{"compound": "orthorhombic AgLa₆Si₂", "space_group": "Immm, #71", "method": "DFT-r2SCAN", "electrons per atom (filled shells, Si 3p)": 2.9, "band centre from the Fermi level (filled shells, Si 3p) [eV]": -2.02}
{"compound": "K2CdPdF6", "space_group": "Fm-3m", "method": "DFT-r2SCAN", "electrons per atom (filled shells, K 3p)": 6.0, "band centre from the valence band top (filled shells, K 3p) [eV]": -12.80, "electrons per atom (filled shells, Cd 4d)": 9.9, "band centre from the valence band top (filled shells, Cd 4d) [eV]": -6.92, "electrons per atom (filled shells, Pd 4d)": 8.3, "band centre from the valence band top (filled shells, Pd 4d) [eV]": -2.04}